Simulation summary

At the PBE0-D3(BJ)/SMD//B3LYP-D4 level, Si-C bond breaking by H3PO4 in the water-solvated SiF3-CH3 cluster model of a low-permittivity organosilicate (3 additional explicit water molecules, 1 M etchant, associative mechanism) (remark: this method missed its lab check; the change with temperature is unreliable) shows a decadic logarithm of the Eyring–Polanyi rate per bond in s⁻¹ at 80 °C with etchant at 1 mol dm⁻³ of -11.7 and a decadic logarithm of the Eyring–Polanyi rate per bond in s⁻¹ at 160 °C with etchant at 1 mol dm⁻³ of -9.1.
According to r2SCAN-D4/SMD//B3LYP-D4 with no outer waters, the aqueous equilibrium [Y(H2O)8]³⁺ + C4H4O6²⁻ ⇌ [Y(C4H4O6)(H2O)5]⁺ + 3 H2O (ligand, in any protonation state: L-tartrate) (remark: the same calculation in ωB97M-V/SMD missed its lab check; the method's mean absolute error on like measurements is 8.8 log units) has a log₁₀ K_bind (25 °C) of 11.8.
According to HSE06, interstitial Co in 4H-SiC [P63mc] (4H polytype, charge +1, spin 1, about C3v symmetry, nucleus: C with 4 Si at 1.87 to 1.98 Å and 1 Co at 2.12 Å, 2.12 Å from the atom with the most spin, mean of 3 alike) has a smallest-magnitude principal component of the carbon-13 HFC tensor of 8.78 MHz, a ¹³C hyperfine tensor eigenvalue with the second-largest absolute value of 9.08 MHz, a principal ¹³C hyperfine coupling constant of largest magnitude of 15.7 MHz and a core polarisation term of the ¹³C isotropic HFCC of -0.06 MHz.
According to RPBE on r2SCAN geometries, solute Co atoms in Nb4N3 [#139] (chemical potentials bounded by the elemental phases or spontaneous vacancy formation, competing compounds not considered) (remark: not checked against measurements) has a Nb-rich equilibrium activation enthalpy of interstitial diffusion, with its most stable site as the zero of energy of 3.63 eV and a N-rich equilibrium activation enthalpy of interstitial diffusion, with its most stable site as the zero of energy of 5.00 eV.
At the r2SCAN on r2SCAN+rVV10 geometries level, an N atom (in C6H18N3Ti; bonded to 2 C and Ti, and to Ru of the surface) of the adsorbed product of the step Ti(NMe2)4 → Ti(NMe2)3* + NMe2* on O-precovered Ru(0001) (0.25 ML, hcp sites, 2×2) (coverage = 0.99/nm2) (remark: the product may have lower forms) shows a N Bader charge (ground state) of -1.17 e, a N Bader charge (core-hole state, incl. hole charge) of -1.17 e and an increase in the adsorbate's Bader electron population with the core hole (an overestimate of the charge transfer) of 0.66.
According to ωB97M-V without VV10//ωB97X-D3(BJ), gaseous Sb(OMe)3 (name: trimethoxoantimony) (remark: not checked against measurements) has an isotropic static electronic polarizability of 13.2 Å^3.
At the PBEsol on r2SCAN geometries level, an extra Al atom in amorphous MgSiO3 (charge +3, mean over cells) (remark: not checked against measurements; a learned potential made the glass; a lower path may be missing) shows an E_m for migration 10 Å away from the lowest-energy site of 3.84 eV.
According to HSE06, a pair made of a chlorine atom occupying an oxygen lattice site and an oxygen-site vacancy in α-Al2O3 [#167] (charge 0, spin 1/2, about C1 symmetry, nucleus: O with 3 Al at 1.78 to 1.86 Å, 2.56 Å from the atom with the most spin) has a ¹⁷O isotropic hyperfine coupling constant of -73.0 MHz, an anisotropic part b of the ¹⁷O hyperfine interaction (A∥ = a_iso + 2b) of -7.56 MHz, an e²qQ/h for ¹⁷O of 3.35 MHz, a quadrupole asymmetry parameter of 0.34, a N↑ − N↓ in the atom's Voronoi cell of 0.056 electrons and a PAW-sphere s spin population of the atom of 0.008 electrons.
At the LAK on r2SCAN geometries level, a Ga atom (bonded to 4 O at 1.79 to 1.89 Å) in amorphous InGaZnO4 of low density (5.24 g/cm³) (defect-free, quenched sample 8) (remark: such values missed their lab check; a learned potential made the glass) shows a ⁷¹Ga NMR quadrupolar coupling parameter C_Q of 18.4 MHz.
According to r2SCAN+rVV10, polar orthorhombic (Pca21) HfO2 with Sr on 3.12% of the cation sites and compensating vacancies on 1.56% of the O sites ((001) film at -1% biaxial strain, one quasi-random Hf31SrO63 cell, single domain, axis 1 the long one and 3 along the polarization as counted from fluorite) (remark: not checked against measurements) has an elastic constant C44 of 97 GPa, an elastic constant C55 of 97 GPa and an elastic constant C66 of 136 GPa.
At the rev-vdW-DF2 level, the CHCCHCHC adsorbate on Cu(111) shows a q_ads (Bader) of -1.11 e, an adsorption-induced work function change at a coverage of one adsorbate per 0.9 nm² of -0.53 eV and a maximum harmonic vibrational wavenumber of the adsorbate of 3029 cm⁻¹.
According to r2SCAN+rVV10, the reaction Si-CH3 + NH3 → Si-NH2 + CH4 of one molecule with one Si-CH3 bond in organosilicate glass (SiCOH) with one methyl group to each Si (modelled as Si22C22O33H66) (at one 1.84 Å bond picked for a low transition state, with the attacked Si bonded to 3 O and 1 C, and the leaving C to 3 H and 1 Si at angles of 110°, 111° and 113° to the bond) (remark: this method missed its lab check on reaction energies; the glass is a bond-switching model) has a Gibbs free energy of reaction at 25 °C with the byproduct released to the gas phase and each gas at 1 bar of -0.70 eV, a Gibbs free energy of reaction at 400 °C with the byproduct released to the gas phase and each gas at 1 bar of -0.67 eV and a Gibbs free energy of reaction at 900 °C with the byproduct released to the gas phase and each gas at 1 bar of -0.62 eV.
At the r2SCAN-D4//ωB97X-D3(BJ) level, the abstraction reaction AlCl3 + CH3 → AlCl2 + CH3Cl in the gas phase shows a H(products) − H(reactants) at 298 K of 139.0 kJ/mol.
According to HISS, a Si dangling bond back-bonded to three Si atoms near the Al2O3/Si(001) interface (0.9 Å into the Si from interface 1, the upper (001) face of Si against Al2O3, total charge 0, reaction: Si-H → bare Si + H in a nearby bond) (remark: one path at one site in one model; the atom ends bonded to another, not bare; the products have a lower arrangement; the same calculation in HSE06 missed its lab check) has a reverse activation energy of 0.64 eV and an energy of the final state relative to the initial state of 1.60 eV.
At the ωB97M-V//ωB97X-D3(BJ) level, the gas-phase abstraction Ir(acac)(CO)2 + H → Ir(CH3C(O)CHC(CH2)O)(CO)2 + H2 (acac: acetylacetonate) (remark: this method missed its lab check on transition metals' reaction enthalpies) shows a H(products) − H(reactants) at 298 K of -36.2 kJ/mol, a reaction Gibbs energy Δ_rG at 100 °C and 1 bar of -43.2 kJ/mol, a reaction Gibbs energy Δ_rG at 200 °C and 1 bar of -45.6 kJ/mol, a reaction Gibbs energy Δ_rG at 300 °C and 1 bar of -48.2 kJ/mol and a reaction Gibbs energy Δ_rG at 400 °C and 1 bar of -50.8 kJ/mol.
At the ωB97M-V//ωB97X-D3(BJ) level, the gas-phase ion-pair formation e⁻ + Hf(OMe)4(NCMe) → Hf(OMe)3(NCMe)⁺ + OCH3⁻ + e⁻ (NCMe: acetonitrile) (remark: not checked against measurements) shows an E_th (thermochemical, 0 K) of 7.38 eV.
According to r2SCAN with semicore states, an O atom (bonded to 4 Zn at 1.90 to 1.97 Å) in amorphous In-Ga-Zn oxide (In:Ga:Zn = 1:1:2) (defect-free, quenched sample 3) (remark: such values missed their lab check; a learned potential made the glass) has a nuclear quadrupole coupling constant C_Q of ¹⁷O of -2.61 MHz.
According to r2SCAN+rVV10, the reaction Si-O + H2 → Si-H + H-O of one molecule with one Si-O bond in vitreous HfSiO4 (at one 1.65 Å bond picked as typical, with the attacked Si bonded to 4 O, and the leaving O to 1 Si and 2 Hf at angles of 95° and 127° to the bond, with the molecule beside it, before it reacts) (remark: a learned potential made the glass) has a distance between the attacked Si and the leaving O of 1.65 Å, a Si–H attack distance (target atom to the attacking atom of the molecule) of 5.99 Å, a distance between the molecule's attacking and transferred hydrogen atoms of 0.75 Å and a distance between the leaving-group oxygen and the transferring hydrogen of 5.09 Å.
According to r2SCAN, Mo Σ7 (321)[-111] symmetric tilt GB (bcc) containing Cl (segregation site: most compressed Mo, boundary area per solute atom = 0.93 nm²) (remark: this method missed its lab check) has a dopant or impurity segregation energy, bulk Mo substitutional site as zero (negative if trapped) of -1.95 eV.
At the r2SCAN+rVV10 level, the reaction aniline → NHPh* + H* (by N-H scission) on bare WC(0001), ending in W (A = 0.88 nm² per cell) (remark: not checked against measurements) shows a ΔE_r for forming the adsorbed products from the non-interacting reactants of -3.46 eV.
According to r2SCAN with semicore states, an O atom (bonded to 2 In, 1 Ga and 1 Zn at 1.97 to 2.28 Å) in a-InGaZnO (In:Ga:Zn = 2:1:3) (defect-free, melt-quenched sample 1) (remark: such values missed their lab check; a learned potential made the glass) has a nuclear quadrupole coupling constant C_Q of ¹⁷O of -2.67 MHz.
At the r2SCAN level, the Al adatom on Al/Cu-terminated θ-CuAl2(101) (top atoms rearranged into the most stable geometry found in the bulk-terminated surface cell) (remark: not checked against measurements; this form of the face wouldn't be stable in equilibrium) shows an effective formation energy E_f,eff at T = 300 °C, referenced to the stoichiometric bulk of 0.61 eV.
According to HISS, interstitial manganese in zinc-blende Si0.5Ge0.5 (ordered alloy, total magnetic moment 4 μB for q = +1 and 3 μB for q = 0) (remark: the spin is unsure; one charge would lose its carrier to a band) has a ΔQ in the one-dimensional configuration coordinate diagram (+1/0) of 1.56 amu^½ Å and a maximum displacement of any atom between the q = +1 and q = 0 geometries of 0.08 Å.
At the HSE06 on r2SCAN geometries level, an O atom (bonded to 2 In and 2 Zn; 3.43 Å from the defect) at an O vacancy (charge 0; the missing O was bonded to 2 Ga and 1 Zn; nearest metals Zn at 1.5 Å, Ga at 1.6 Å, Ga at 2.3 Å, Ga at 2.5 Å and Ga at 3.4 Å) in a-InGaZnO (In:Ga:Zn = 2:1:1) (remark: such values missed their lab check; a learned potential made the glass) shows a nuclear quadrupole coupling constant C_Q of ¹⁷O of 1.36 MHz.